DFT results

| compound | symmetry | theory | result |
|---|---|---|---|
| Ba3In4Sn2 | C2/m, monoclinic | r2SCAN | field gradient Vzz (Sn) -11.5 ×10²¹ V/m²; field gradient's asymmetry (Sn) 0.16 |
| C18H18CuN8O16 | P-1, triclinic | r²SCAN+rVV10 | volume 9.6 Å³/atom |
| Cs5TlBr6 | C2/m, monoclinic | r²SCAN+rVV10 | distance to the next valence band 0.49 eV |
| Ba2YF7 | C2/c | r²SCAN shifted to the HSE06 gap | refractive index at long wavelengths 1.57; electronic permittivity 2.47; refractive index at 589 nm 1.58; birefringence at long wavelengths 0.008; birefringence at 589 nm 0.008; Abbe number 93 |